DFT results

Within rev-vdW-DF2, the band of the rock of NH2 bonded to Si (mixed with the bend of NH bonded to two Si; 7 modes per cell) at the reacting site before the step N-MoF5* + NH3 → N-MoF4(NH2)* + HF (earlier: MoF6 binds at N-H and loses F as HF; one surface proton had also moved) on β-Si3N4(0001) covered with NH2 (6.0 nm⁻²) and NH (6.0 nm⁻²) (computational cell 1.5 nm² in area) (remark: such values missed their lab check in r2SCAN+rVV10; less sure, as it couples to atoms that were held) is found to have a harmonic wavenumber (intensity-weighted mean) of 824 cm-1.
Within r²SCAN+rVV10, the band of the umbrella of CH3 bonded to C (3 modes per cell) at the reacting site after the step Si-H* + Hf(NEtMe)4 → Si-Hf(NEtMe)3* + HNEtMe on Si(100)-(2×1), with one H on each dimer atom (1.2 nm² cell) (remark: the product may have lower forms) is found to have a harmonic wavenumber (intensity-weighted mean) of 1383 cm-1.
The band of the bend of OH bonded to Si (the highest in wavenumber of 3 such; one mode per cell) at the reacting site before the step O-H* + SiMe3Cl → O-SiMe3* + HCl on OH-terminated amorphous SiO2 (4.1 OH nm⁻²) (computational cell 1.5 nm² in area) was studied in rev-vdW-DF2 (remark: such values missed their lab check in r2SCAN+rVV10; one small patch, and a learned potential made the glass), where its harmonic wavenumber equals 1077 cm-1.
C on Al's site next to Ga on Al's site in α-Al2O3 in R-3c (charge +1, C1 symmetry, local vibrational mode: the highest of 3) was studied in r²SCAN (remark: its lab check passed, but had no case like this), where its harmonic wavenumber equals 1407 cm-1, its harmonic wavenumber (¹³C in place of ¹²C at the defect's C) equals 1366 cm-1 and its harmonic wavenumber (¹⁸O in place of ¹⁶O at an O 1.29 Å from the defect's C) equals 1397 cm-1.
Within GGA-PBEsol, the band of the bend of OH bonded to two Hf (the highest in wavenumber of 5 such; one mode per cell) at the reacting site after the step O-H* + HfI4 → O-HfI3* + HI on hydroxylated monoclinic HfO2(-111), with 2.3 terminal OH and 2.3 bridging OH per nm² (1.3 nm² cell) (remark: such values missed their lab check in r2SCAN+rVV10; the product may have lower forms) is found to have a harmonic wavenumber of 1156 cm-1.
The F(i)–H(i) center in GaN (charge 0, Cs symmetry, local vibrational mode: the 3rd highest of 8, a bend or wag of H across its bond to N) was studied in r²SCAN (remark: may lie within the host's longitudinal optical band), where its harmonic wavenumber equals 783 cm-1 and its harmonic wavenumber (¹⁵N in place of ¹⁴N at an N 1.01 Å from the defect's H) equals 778 cm-1.